Within ωB97X-D3(BJ), the gas-phase oxidative addition IrH(PF3)3 + NH3 → IrH2(NH2)(PF3)3 is found to have a transition-state entropy relative to the separated reactants at 298 K and 1 bar for the triplet pathway of -137.6 J/(mol K) and a zero-point vibrational energy (ZPVE) contribution to the enthalpy of activation from the isolated reactants on the triplet surface of -8.1 kJ mol⁻¹. Within ωB97X-D3(BJ), the reaction of Ta(OH)Cl4 with H2O to form Ta(OH)2Cl3 and HCl in the gas phase is found to have an activation entropy ΔS‡ at 298 K and 1 bar for the singlet pathway from isolated reactants of -153.1 J/(mol K) and a zero-point energy correction to the activation enthalpy from separated reactants (singlet pathway) of -3.3 kJ mol⁻¹. the oxidative addition reaction Ru(PF3)4 + HCl → RuHCl(PF3)4 in the gas phase was studied in ωB97X-D3(BJ), where its activation entropy ΔS‡ at 298 K and 1 bar for the singlet pathway from isolated reactants equals -148.8 J/(mol K) and its zero-point energy correction to the activation enthalpy from separated reactants (singlet pathway) equals -1.1 kJ mol⁻¹. the reaction of Hf(OH)2Cl2 with H2O to form Hf(OH)3Cl and HCl in the gas phase was studied in ωB97X-D3(BJ), where its activation entropy ΔS‡ at 298 K and 1 bar for the singlet pathway from isolated reactants equals -142.3 J/(mol K) and its zero-point energy correction to the activation enthalpy from separated reactants (singlet pathway) equals -5.6 kJ mol⁻¹. Within ωB97X-D3(BJ), the gas-phase abstraction SiH2I2 + NH2 → SiHI2 + NH3 is found to have a ΔS‡ (298 K, 1 bar, doublet path, vs. separated reactants) of -126.3 J/(mol K) and a change in zero-point energy on going from the free reactants to the doublet transition state of 1.7 kJ mol⁻¹. the gas-phase protolysis Ru(Me-amd)2(CO)2 + HN(CH3)2 → Ru(N(CH3)2)(Me-amd)(CO)2 + HMe-amd (HMe-amd: N,N'-dimethylacetamidine, Me-amd: N,N'-dimethylacetamidinate) was studied in ωB97X-D3(BJ), where its activation entropy ΔS‡ at 298 K and 1 bar for the singlet pathway from isolated reactants equals -214.2 J/(mol K) and its zero-point energy correction to the activation enthalpy from separated reactants (singlet pathway) equals -1.4 kJ mol⁻¹. Within ωB97X-D3(BJ), the insertion reaction Ti(CH3)Cl3 + SiF2 → Ti(SiF2CH3)Cl3 in the gas phase is found to have an activation entropy ΔS‡ at 298 K and 1 bar for the singlet pathway from isolated reactants of -146.2 J/(mol K) and a zero-point energy correction to the activation enthalpy from separated reactants (singlet pathway) of 1.5 kJ mol⁻¹. the gas-phase reaction MoH2Cp2 + Si(NH2)4 → MoH2(NH2)Cp + Si(NH2)3(cyclo[CHCHCHCHCH]) (second reactant: a molecular model of an amino group; surface modeled: silicon nitride) was studied in ωB97X-D3(BJ) (remark: another of the model's groups binds in the highest saddle, which may lie too low), where its activation entropy ΔS‡ at 298 K and 1 bar for the singlet pathway from isolated reactants equals -184.0 J/(mol K) and its zero-point energy correction to the activation enthalpy from separated reactants (singlet pathway) equals 7.7 kJ mol⁻¹. Within ωB97X-D3(BJ), the reaction of SiCl(CH3)3 with CH3CH2OH to form Si(CH3)3(OCH2CH3) and HCl in the gas phase is found to have an activation entropy ΔS‡ at 298 K and 1 bar for the singlet pathway from isolated reactants of -179.0 J/(mol K) and a zero-point energy correction to the activation enthalpy from separated reactants (singlet pathway) of 8.4 kJ mol⁻¹. the reaction of AlH(CH3)Cl with H2 to form AlH2Cl and CH4 in the gas phase was studied in ωB97X-D3(BJ), where its activation entropy ΔS‡ at 298 K and 1 bar for the singlet pathway from isolated reactants equals -122.2 J/(mol K) and its zero-point energy correction to the activation enthalpy from separated reactants (singlet pathway) equals 13.6 kJ mol⁻¹. the gas-phase oxidative addition CuCp + CH3CH2I → Cu(C2H5)CpI was studied in ωB97X-D3(BJ), where its activation entropy ΔS‡ at 298 K and 1 bar for the singlet pathway from isolated reactants equals -149.6 J/(mol K) and its zero-point energy correction to the activation enthalpy from separated reactants (singlet pathway) equals -0.7 kJ mol⁻¹. the gas-phase protolysis Cu(iPr-amd) + (CH3)2NNH2 → Cu(CH3N(CH3)NH) + HiPr-amd (HiPr-amd: N,N'-diisopropylacetamidine, iPr-amd: N,N'-diisopropylacetamidinate) was studied in ωB97X-D3(BJ), where its activation entropy ΔS‡ at 298 K and 1 bar for the singlet pathway from isolated reactants equals -201.5 J/(mol K) and its zero-point energy correction to the activation enthalpy from separated reactants (singlet pathway) equals -3.8 kJ mol⁻¹. Within ωB97X-D3(BJ), the reaction of RuCl4 with HCOOH to form Ru(HCOO)Cl3 and HCl in the gas phase (remark: a ground state's spin is unsure) is found to have a transition-state entropy relative to the separated reactants at 298 K and 1 bar for the triplet pathway of -159.3 J/(mol K) and a zero-point vibrational energy (ZPVE) contribution to the enthalpy of activation from the isolated reactants on the triplet surface of -6.1 kJ mol⁻¹. Within ωB97X-D3(BJ), the gas-phase protolysis SiHF2CH3 + HF → SiHF3 + CH4 is found to have an activation entropy ΔS‡ at 298 K and 1 bar for the singlet pathway from isolated reactants of -148.4 J/(mol K) and a zero-point energy correction to the activation enthalpy from separated reactants (singlet pathway) of 0.8 kJ mol⁻¹. Within ωB97X-D3(BJ), the gas-phase abstraction Ni(Me-amd)2 + H → Ni(CH3NC(CH2)NCH3)(Me-amd) + H2 (Me-amd: N,N'-dimethylacetamidinate) is found to have a ΔS‡ (298 K, 1 bar, doublet path, vs. separated reactants) of -94.4 J/(mol K) and a change in zero-point energy on going from the free reactants to the doublet transition state of -6.6 kJ mol⁻¹. the gas-phase protolysis GeH(OH)3 + H2O → Ge(OH)4 + H2 was studied in ωB97X-D3(BJ), where its activation entropy ΔS‡ at 298 K and 1 bar for the singlet pathway from isolated reactants equals -168.3 J/(mol K) and its zero-point energy correction to the activation enthalpy from separated reactants (singlet pathway) equals 0.0 kJ mol⁻¹. Within ωB97X-D3(BJ), gas-phase protolytic ligand exchange between RuCl4 and CH3CH(CH3)OH forming Ru(CH3CH(CH3)O)Cl3 and HCl (remark: a ground state's spin is unsure) is found to have an activation entropy ΔS‡ at 298 K and 1 bar for the singlet pathway from isolated reactants of -176.8 J/(mol K) and a zero-point energy correction to the activation enthalpy from separated reactants (singlet pathway) of -8.4 kJ mol⁻¹. the reaction of In(CH3)2Cl with HCl to form In(CH3)Cl2 and CH4 in the gas phase was studied in ωB97X-D3(BJ), where its activation entropy ΔS‡ at 298 K and 1 bar for the singlet pathway from isolated reactants equals -136.2 J/(mol K) and its zero-point energy correction to the activation enthalpy from separated reactants (singlet pathway) equals -0.6 kJ mol⁻¹. the reaction of Si(OCH3)4 with HCOOH to form Si(OCH3)3(OCHO) and CH3OH in the gas phase was studied in ωB97X-D3(BJ), where its activation entropy ΔS‡ at 298 K and 1 bar for the singlet pathway from isolated reactants equals -212.7 J/(mol K) and its zero-point energy correction to the activation enthalpy from separated reactants (singlet pathway) equals 8.8 kJ mol⁻¹. Within ωB97X-D3(BJ), the gas-phase silylation YCp3 + SiH4 → Y(SiH3)Cp2 + CpH is found to have an activation entropy ΔS‡ at 298 K and 1 bar for the singlet pathway from isolated reactants of -139.7 J/(mol K) and a zero-point energy correction to the activation enthalpy from separated reactants (singlet pathway) of 2.0 kJ mol⁻¹. Within PBE0-D3(BJ), the gas-phase reaction Al(Me-amd)(C2H5)2 → AlH(Me-amd)(C2H5) + C2H4 (Me-amd: N,N'-dimethylacetamidinate) (remark: the same calculation in ωB97M-V missed its lab check on main-group barriers) is found to have a ΔS‡ at 298 K and 1 bar for one step of -9 J/(mol K). the gas-phase insertion SiH(CH3)3 + SiF2 → CH3SiH(CH3)SiF2CH3 was studied in ωB97X-D3(BJ), where its activation entropy ΔS‡ at 298 K and 1 bar for the singlet pathway from isolated reactants equals -172.3 J/(mol K) and its zero-point energy correction to the activation enthalpy from separated reactants (singlet pathway) equals 5.1 kJ mol⁻¹. the gas-phase protolysis SiF3NH2 + NH3 → SiF2(NH2)2 + HF was studied in ωB97X-D3(BJ), where its activation entropy ΔS‡ at 298 K and 1 bar for the singlet pathway from isolated reactants equals -167.1 J/(mol K) and its zero-point energy correction to the activation enthalpy from separated reactants (singlet pathway) equals 3.7 kJ mol⁻¹. Within ωB97X-D3(BJ), the gas-phase protolysis W(CH3)5(OH) + H2O → W(CH3)4(OH)2 + CH4 is found to have an activation entropy ΔS‡ at 298 K and 1 bar for the singlet pathway from isolated reactants of -178.8 J/(mol K) and a zero-point energy correction to the activation enthalpy from separated reactants (singlet pathway) of 6.4 kJ mol⁻¹.